compound, space group, functional, result
B₂Mn₃Sc, P6/mmm, r2SCAN meta-GGA, imaginary part of the interband dielectric function at 3 eV 13; imaginary part of the interband dielectric function at 5 eV 8.5
Sr2AgGa4Sn3, P-4m2, r2SCAN meta-GGA, imaginary part of the interband dielectric function at 3 eV 18; imaginary part of the interband dielectric function at 5 eV 5.0
ordered Hf₀.₅Ti₀.₅Mo₇, Cmmm, r2SCAN meta-GGA, imaginary part of the interband dielectric function at 0.5 eV 65; imaginary part of the interband dielectric function at 0.75 eV 43; imaginary part of the interband dielectric function at 1 eV 42; imaginary part of the interband dielectric function at 1.25 eV 40; imaginary part of the interband dielectric function at 1.5 eV 34; imaginary part of the interband dielectric function at 2 eV 29
vanadium diselenide, P6₃/mmc, r2SCAN+rVV10, imaginary part of the interband dielectric function at 0.5 eV 8.1; imaginary part of the interband dielectric function at 0.75 eV 6.5; imaginary part of the interband dielectric function at 1 eV 11; imaginary part of the interband dielectric function at 1.25 eV 13; imaginary part of the interband dielectric function at 1.5 eV 17; imaginary part of the interband dielectric function at 2 eV 13
CoSi₃Y, Cmmm, r2SCAN meta-GGA, imaginary part of the interband dielectric function at 3 eV 16; imaginary part of the interband dielectric function at 5 eV 12
Mg₈Sn, I4/mmm, r2SCAN meta-GGA, imaginary part of the interband dielectric function at 0.5 eV 118; imaginary part of the interband dielectric function at 0.75 eV 80; imaginary part of the interband dielectric function at 1 eV 51; imaginary part of the interband dielectric function at 1.25 eV 41; imaginary part of the interband dielectric function at 1.5 eV 32; imaginary part of the interband dielectric function at 2 eV 15
AuPdSr₂, P2₁/m, r2SCAN meta-GGA, imaginary part of the interband dielectric function at 0.5 eV 15; imaginary part of the interband dielectric function at 0.75 eV 13; imaginary part of the interband dielectric function at 1 eV 7.7; imaginary part of the interband dielectric function at 1.25 eV 11; imaginary part of the interband dielectric function at 1.5 eV 17; imaginary part of the interband dielectric function at 2 eV 13
GaGe₂Si, I4̄2d, r2SCAN meta-GGA, imaginary part of the interband dielectric function at 0.5 eV 19; imaginary part of the interband dielectric function at 0.75 eV 21; imaginary part of the interband dielectric function at 1 eV 19; imaginary part of the interband dielectric function at 1.25 eV 11; imaginary part of the interband dielectric function at 1.5 eV 5.9; imaginary part of the interband dielectric function at 2 eV 2.8
Sr2CaGe2N2, P21/m, r2SCAN meta-GGA, imaginary part of the interband dielectric function at 0.5 eV 2.8; imaginary part of the interband dielectric function at 0.75 eV 1.0; imaginary part of the interband dielectric function at 1 eV 0.11; imaginary part of the interband dielectric function at 1.25 eV 0.98; imaginary part of the interband dielectric function at 1.5 eV 1.9; imaginary part of the interband dielectric function at 2 eV 2.6
Ag₃Zr₂, P4/nmm, r2SCAN meta-GGA, imaginary part of the interband dielectric function at 0.5 eV 39; imaginary part of the interband dielectric function at 0.75 eV 24; imaginary part of the interband dielectric function at 1 eV 29; imaginary part of the interband dielectric function at 1.25 eV 28; imaginary part of the interband dielectric function at 1.5 eV 28; imaginary part of the interband dielectric function at 2 eV 21
Ca8Pd2Al, C2/m, r2SCAN meta-GGA, imaginary part of the interband dielectric function at 0.5 eV 64; imaginary part of the interband dielectric function at 0.75 eV 45; imaginary part of the interband dielectric function at 1 eV 37; imaginary part of the interband dielectric function at 1.25 eV 24; imaginary part of the interband dielectric function at 1.5 eV 18; imaginary part of the interband dielectric function at 2 eV 8.4
AlLa₂Si₃Zn₄, P4̄m2, r2SCAN meta-GGA, imaginary part of the interband dielectric function at 3 eV 18; imaginary part of the interband dielectric function at 5 eV 7.4
Ag₃Y₂, Fdd2, r2SCAN meta-GGA, imaginary part of the interband dielectric function at 3 eV 4.2; imaginary part of the interband dielectric function at 5 eV 5.6
Cu₂La₅Zn₅, C2/m, r2SCAN meta-GGA, imaginary part of the interband dielectric function at 3 eV 7.2; imaginary part of the interband dielectric function at 5 eV 6.8
Ca5Au2, C2/c, r2SCAN meta-GGA, imaginary part of the interband dielectric function at 0.5 eV 78; imaginary part of the interband dielectric function at 0.75 eV 38; imaginary part of the interband dielectric function at 1 eV 23; imaginary part of the interband dielectric function at 1.25 eV 18; imaginary part of the interband dielectric function at 1.5 eV 14; imaginary part of the interband dielectric function at 2 eV 9.0
Pt2AuAl2, P4/mbm, r2SCAN meta-GGA, imaginary part of the interband dielectric function at 3 eV 14; imaginary part of the interband dielectric function at 5 eV 6.0